AM05 predicts that orthorhombic Ni2 Ti1 in Immm, no. 71 (remark: doubtful: it relaxed to a cell whose proportions differ from the given one's by over 8%) has a V/N of 11.9 A^3/atom.